Computed values

Q: What does PET-OMAD-S (machine-learned potential) give for the (100) surface of MgRu2Ge2 in I4/mmm (6.3 Å film)?
A: The surface energy σ is 1.8 J m-2.

Task: estimate the DFT (PBEsol) result for a (110)-oriented CoIrGe$_2$ surface in P4/mmm (8.2 Å thin film).
Answer: surface energy σ 0.8 J m-2

Q: What does MACE-MPA-0 (machine-learned potential) give for a (100)-oriented SnFe$_2$U$_2$ surface in P4/mbm (10.8 Å thin film)?
A: The surface energy σ is 1.4 J m-2.

Task: estimate the r2SCAN meta-GGA result for the (110) surface of Zr8C3N2 in C2/m (16.7 Å film).
Answer: surface energy σ 2.2 J m-2